Computed values

compound; system; theory; remark; log10 of the net rate per site in s⁻¹, ignoring competing reactions (150 °C); log10 of the net rate per site in s⁻¹, ignoring competing reactions (250 °C); log10 of the net rate per site in s⁻¹, ignoring competing reactions (350 °C)
amorphous SiO2 with 4.1 OH per nm²; "reaction O-H* + AlMe2(OiPr) → O-AlMe(OiPr)* + CH4 (AlMe2(OiPr) = isopropoxodimethylaluminium) at a full inhibitor layer of acetic acid (bound by AcOH + OH* → C2H3O2* + H2O; 3.4 per nm²), less one molecule per cell,, 1.45 nm² cell, gas at 10 Pa"; transition-state theory on HSE06-D3(BJ)//r2SCAN+rVV10; "not checked against measurements; one patch of a glass that a learned potential made; the slab has a lower form; with estimated vibrations"; 3.0; 2.2; 1.5
NH2/NH-terminated amorphous Si3N4 (4.3 NH2/nm², 4.3 NH/nm²); "reaction [C5H7O2]* + RuCpEt(CO)2 → [C5H7O2]Ru(C5H5)Et(CO)* + CO (RuCpEt(CO)2 = dicarbonyl(cyclopentadienyl)(ethyl)ruthenium) at a full inhibitor layer of acetylacetone (enol) (bound by Hacac + NH2* → C5H7O2* + NH3; 3.4 per nm²), less one molecule per cell,, 1.16 nm² surface unit cell, gas-phase pressure of 10 Pa"; transition-state theory on r2SCAN+rVV10; "not checked against measurements; an unconfirmed saddle; its edge-sharing tetrahedra may be unusually reactive; one patch of a glass that a learned potential made; the separated products may be too high; the slab has a lower form; with estimated vibrations"; -21.7; -18.1; -15.6